DFT-PBEsol predicts that the (110) surface of NbMo2 (space group I4/mmm) (9.0 Å film) has a surface energy of 2.94 J m⁻².
DFT-HSE06 gives a Hf-on-Sc substitution in Ga5RuSc (space group No. 123) (1-in-4 replacement) a density of states N(E) averaged over approximately E_F ± 0.4 eV of 0.293 states/eV per atom.
DFT-r2SCAN predicts that Ni substituting for Pt (site 1 of 4) in Ti2Pt9Ge (space group P4/mmm) (1 in 18) has a substitutional energy of 0.12 eV.
DFT-HSE06 gives neutral Se on the S site (site 3 of 4) in Cd8S4SeTe3 (space group No. 1) (32-atom supercell, referenced to the pure elements) (remark: doubtful: it includes the strain energy of another functional's geometry) a defect formation enthalpy ΔH_f of -0.03 eV.
DFT-r2SCAN predicts that an Al4Pt2Ti(0001) slab (space group No. 166) (d_slab = 13.8 Å) has a density of states N(E) averaged over approximately E_F ± 0.2 eV of 0.286 states/eV per atom, a degree of spin polarisation around E_F of 23.13 % and a largest on-site spin moment of 0.668 μ_B.
r2SCAN+D3(BJ) predicts that AlIn2N4Sc (space group No. 82) has a theoretical lowest direct bandgap of 2.332 eV.
SevenNet-0 (machine-learned potential) predicts that Ta substituting for Ti in TiMnPtAl (space group F-43m) (1 in 8) has a substitutional energy of 0.65 eV.
DFT-PBEsol gives Ti3Nb3Co7 (space group R3m) a density of states N(E) averaged over approximately E_F ± 0.4 eV of 1.226 states/eV per atom, a degree of spin polarisation around E_F of -8.29 % and a largest on-site spin moment of 0.860 μ_B.
DFT-PBEsol predicts that Bi substituting for Si in Mn2FeSi (space group I4/mmm) (1 in 8) (remark: doubtful) has a density of states N(E) averaged over approximately E_F ± 0.4 eV of 0.897 states/eV per atom, a degree of spin polarisation around E_F of 70.93 %, a total spin moment per cell of 17.08 μ_B and a largest on-site spin moment of 2.719 μ_B.
DFT-HSE06 predicts that a neutral native O interstitial in CaNbO7Si2 (space group No. 5) (33-atom supercell) has a density of states N(E) averaged over approximately E_F ± 0.4 eV of 0.258 states/eV per atom.
DFT-PBEsol gives PdPt4Zr (space group No. 63) a θ_D from elastic constants of 313.6 K.
r2SCAN+D3(BJ) predicts that AsPS3Sb4Te (space group No. 8) has an electron band mass of 0.15 m0.
optB88-vdW gives a Hf-on-Y substitution (8-fold site) in Ge3Y5 (space group No. 193) (1-in-20 replacement) (remark: doubtful: it includes the strain energy of another functional's geometry) a substitutional energy of 0.68 eV.
DFT-r2SCAN predicts that a La2Zn2Zr3(11-20) slab (space group No. 160) (d_slab = 12.7 Å) has a surface energy of 1.21 J m⁻².
DFT-HSE06 predicts that neutral In on the Si site in Ca5InSi2 (space group No. 69) (32-atom supercell, referenced to the pure elements) (remark: doubtful: it includes the strain energy of another functional's geometry) has a defect formation enthalpy ΔH_f of 0.60 eV.
OFR2 gives Ge2NiZr6 (space group No. 189) a density of states N(E) averaged over approximately E_F ± 0.4 eV of 1.077 states/eV per atom.